Computed values

## B3InN4 (space group Imm2)
PBE+D3(BJ) results
volume: 11.4 Å³ per atom